Crystal & Space group & Case & experiment & Method & Remark & Result \\
\hline
wurtzite CdS & - & - & C33 94.4 GPa (greenockite, single crystal, 298 K), C44 14.6 GPa (wurtzite), Poisson's ratio 0.38 (hexagonal, 293 K, polycrystal average from single-crystal data), longitudinal speed of sound 4.24 km/s (wurtzite), transverse speed of sound 1.8 km/s (300 K), Debye temperature 215 K (wurtzite, calorimetric, low-temperature limit) & GGA-PBE & - & elastic constant C33 87.45 GPa; elastic constant C44 15.18 GPa; Poisson's ratio (Hill average) 0.355; longitudinal speed of sound in a polycrystal 4.089 km/s; transverse speed of sound in a polycrystal 1.941 km/s; elastic Debye temperature 219.8 K \\
MgCdZnO$_3$ & P3m1 & - & - & GGA-PBEsol & - & elastic constant C33 221.6 GPa; elastic constant C44 20.35 GPa \\
rhombohedral KNbO$_3$ & R3m & - & - & GGA-PBEsol & - & elastic constant C33 227.2 GPa; elastic constant C44 28.52 GPa; Poisson's ratio (Hill average) 0.367; longitudinal speed of sound in a polycrystal 6.216 km/s; transverse speed of sound in a polycrystal 2.846 km/s; elastic Debye temperature 405.6 K \\
Cu$_2$InAlO$_4$ & P$\bar{3}$m1 & - & - & WC & - & elastic constant C33 432.0 GPa; elastic constant C44 15.60 GPa; Poisson's ratio (Hill average) 0.374; longitudinal speed of sound in a polycrystal 5.898 km/s; transverse speed of sound in a polycrystal 2.646 km/s; elastic Debye temperature 388.9 K \\
wurtzite InP & P63mc & - & InP (F-43m): longitudinal speed of sound 5.13 km/s; InP (zinc blende, F-43m): microindentation hardness 430 kgf/mm² (20 g load, PMT-3 microhardness tester); InP (zincblende, F-43m): Poisson's ratio 0.369 (300 K, stress and strain within {111} plane; derived from measured elastic constants, ultrasonic wave velocity), transverse speed of sound 3.1 km/s (300 K) & GGA-PBE & - & elastic constant C33 119.9 GPa; elastic constant C44 25.91 GPa; Poisson's ratio (Hill average) 0.278; Vickers hardness (empirical estimate) 4.685 GPa; longitudinal speed of sound in a polycrystal 4.692 km/s; transverse speed of sound in a polycrystal 2.603 km/s \\
In2AlN3 & I-4m2 & - & - & GGA-PBE & - & elastic constant C33 192.9 GPa; elastic constant C44 93.70 GPa \\
BaTe$_3$ & P$\bar{4}$2$_1$m & - & - & GGA-PBEsol & - & elastic constant C33 46.06 GPa; elastic constant C44 29.98 GPa; Poisson's ratio (Hill average) 0.248; longitudinal speed of sound in a polycrystal 3.040 km/s; transverse speed of sound in a polycrystal 1.760 km/s; elastic Debye temperature 180.7 K \\
ordered MoS$_{0.5}$Se$_{1.5}$ & P$\bar{3}$m1 & - & - & GFN1-xTB (tight binding) & doubtful: it relaxed to a cell whose proportions differ from the given one's by over 8% & elastic constant C33 72.30 GPa; elastic constant C44 5.46 GPa; Poisson's ratio (Hill average) 0.297 \\
Cs$_2$Pt & P6$_3$/mmc & - & - & GGA-PBEsol & - & elastic constant C33 21.03 GPa; elastic constant C44 11.37 GPa; Poisson's ratio (Hill average) 0.330; longitudinal speed of sound in a polycrystal 1.964 km/s; transverse speed of sound in a polycrystal 0.988 km/s; elastic Debye temperature 100.4 K \\
ScH$_2$F & P4/mmm & cell parameters taken from InH$_2$F & - & GGA-PBE & - & elastic constant C33 133.9 GPa; elastic constant C44 16.34 GPa; Poisson's ratio (Hill average) 0.299; longitudinal speed of sound in a polycrystal 6.557 km/s; transverse speed of sound in a polycrystal 3.513 km/s; elastic Debye temperature 466.9 K \\
HfTe$_2$ & P6$_3$mc & - & - & optB88-vdW & - & elastic constant C33 33.37 GPa; elastic constant C44 7.39 GPa; Poisson's ratio (Hill average) 0.252 \\
rutile-type WO$_2$ & - & - & - & LDA & - & elastic constant C33 562.1 GPa; elastic constant C44 160.3 GPa; Poisson's ratio (Hill average) 0.295 \\
Cd$_2$ZnSe$_3$ & P3m1 & - & - & r²SCAN & - & elastic constant C33 97.74 GPa; elastic constant C44 15.58 GPa; Poisson's ratio (Hill average) 0.350; longitudinal speed of sound in a polycrystal 3.805 km/s; transverse speed of sound in a polycrystal 1.828 km/s; elastic Debye temperature 204.8 K \\
beta-Mg$_3$As$_2$ & P$\bar{3}$m1 & - & - & BLYP+D3(BJ) & - & elastic constant C33 111.0 GPa; elastic constant C44 34.56 GPa; Poisson's ratio (Hill average) 0.284; longitudinal speed of sound in a polycrystal 5.410 km/s; transverse speed of sound in a polycrystal 2.973 km/s; elastic Debye temperature 362.4 K \\
GaBP2 & P-4m2 & - & - & GGA-PBEsol & - & elastic constant C33 228.1 GPa; elastic constant C44 100.8 GPa; Poisson's ratio (Hill average) 0.210; Vickers hardness (empirical estimate) 12.68 GPa; longitudinal speed of sound in a polycrystal 7.736 km/s; transverse speed of sound in a polycrystal 4.685 km/s \\
SrAs2O6 & P-31m & - & - & r²SCAN & - & elastic constant C33 159.5 GPa; elastic constant C44 50.80 GPa; Poisson's ratio (Hill average) 0.277; longitudinal speed of sound in a polycrystal 6.640 km/s; transverse speed of sound in a polycrystal 3.687 km/s; elastic Debye temperature 526.6 K \\